Calculated properties

[HSE06 on r2SCAN geometries] amorphous multicomponent oxide with In, Ga and Zn cations in a mole ratio of 4:1:1, O atom (neighbours In at 2.08 Å (which has 4 O), In at 2.19 Å (5 O), In at 2.22 Å (5 O); 2.12 Å from the defect) at an O vacancy with one H 4.0 Å away (charge -1; as H on metal; the missing O was bonded to 4 In; the metals nearest to the vacant site are In at 1.7 Å, In at 1.9 Å, In at 2.0 Å, Zn at 3.7 Å and Ga at 3.8 Å) (remark: such values missed their lab check; a learned potential made the glass; metals trap two of the electrons, and in HSE06 such forms are almost never as stable as charge +1): ¹⁷O QCC (C_Q) = 6.10 MHz, EFG asymmetry parameter η = 0.15
[HSE06 on r2SCAN geometries] amorphous ternary oxide containing indium and zinc in a mole ratio of 1 to 3, O atom (bonded to 1 In and 3 Zn; 3.55 Å from the defect) at an O vacancy (charge 0; the missing O was bonded to 2 In and 1 Zn; nearest metals Zn at 1.2 Å, In at 1.9 Å, In at 2.1 Å, Zn at 3.2 Å and Zn at 3.4 Å) (remark: such values missed their lab check; a learned potential made the glass; the sign means little, as η is near 1): ¹⁷O QCC (C_Q) = -2.16 MHz
[HSE06 on r2SCAN geometries] amorphous ternary oxide containing gallium and zinc in a mole ratio of 1 to 2, O atom (bonded to 1 Ga and 2 Zn; 2.52 Å from the defect) at an O vacancy (charge 0; the missing O was bonded to 4 Zn; nearest metals Zn at 1.7 Å, Zn at 1.8 Å, Zn at 2.0 Å, Zn at 3.1 Å and Zn at 3.3 Å) (remark: such values missed their lab check; a learned potential made the glass): ¹⁷O QCC (C_Q) = 4.27 MHz
[HSE06 on r2SCAN geometries] amorphous Ga2O3, O atom (bonded to 3 Ga; 2.77 Å from the defect) (the higher in coupling of 2 such) at interstitial H (charge -1; as H on metal; nearest metals Ga at 1.6 Å, Ga at 2.5 Å, Ga at 3.0 Å, Ga at 3.2 Å and Ga at 3.3 Å) (remark: such values missed their lab check; a learned potential made the glass; usually not the lowest form at this charge; includes a lasting rearrangement of the glass): ¹⁷O QCC (C_Q) = 6.66 MHz